Simulation summary

formula; symmetry; method; remark; result
La2Pt5Ge; #8; r2SCAN meta-GGA; -; "450 nm reflectance 47 %; 550 nm reflectance 50 %; 633 nm reflectance 53 %; 650 nm reflectance 53 %"
K2NiI2Br2; Fmmm; r2SCAN+U+rVV10 shifted to the HSE06 gap; -; "theoretical offset of the absorption onset above the band gap 0.43 eV; photon energy hν at the 10 per micron onset of direct absorption 3.15 eV; direct absorption coefficient at 589 nm 0.00 per μm; ideal solar cell efficiency for a 0.5 μm thick absorber with direct absorption only 8.8 %"
ErP; #225; r2SCAN meta-GGA; metallic, and in good metals electrons carry most of the heat; "electronic thermal conductivity LσT at room temperature (Wiedemann–Franz) 26 W/(m K); Pugh ratio (K/G) 1.37; longitudinal sound velocity v_L 5.00 km/s; transverse acoustic velocity 3.04 km/s; Debye velocity 3.36 km/s; characteristic Debye temperature Θ 357 K; κ_min 0.79 W/(m K)"
AgPt2Se3; #164; r2SCAN meta-GGA; -; "hole effective mass m_h* in the (001) plane 0.95 m₀; c-axis hole effective mass 1.1 m₀"
K4MgH6; P4/mnc; r2SCAN meta-GGA; -; "electron effective mass in the ab plane 0.55 m₀; c-axis electron effective mass 0.49 m₀"
Ra3V2S8; #166; HSE06 hybrid DFT; -; "theoretical direct band gap 2.43 eV; theoretical E_g^SOC 2.25 eV; theoretical smallest direct gap including spin–orbit coupling (SOC) 2.43 eV"
NaCa3OsO6; #167; r2SCAN meta-GGA; -; site-averaged Os spin moment (incl. induced contributions) 2.91 μB
C9H3F5O2; #2; r2SCAN+rVV10; -; energy spacing of the two uppermost valence bands 0.00 eV
LaPtGa; Pnma; r2SCAN meta-GGA; -; "shear modulus 26.0 GPa; Young's modulus E 71.8 GPa; Poisson's coefficient ν 0.38; ρ 10.3 g/cm^3; K 99.4 GPa; universal anisotropy index A^U 0.57"
BiSb; #160; r2SCAN+rVV10; -; "plasma energy ħω_p 0.40 eV; v_F,rms 3.56 ×10⁵ m/s; ħω_p,min 0.37 eV; ω_p,max 0.46 eV; ρ × λ (best axis) 884 ×10⁻¹⁶ Ω m²"
RbCd4As2P; R-3m; r2SCAN+rVV10; -; "wavelength at the reflectance minimum 560 nm; minimum reflectance of the dip 31 %"
Pd4Zn3; #148; r2SCAN meta-GGA; -; "abs. cross section per particle volume (small sphere in water, 400–700 nm) 22 μm²/μm³; abs. cross section per particle volume (small sphere in water, 700–1350 nm) 5.2 μm²/μm³"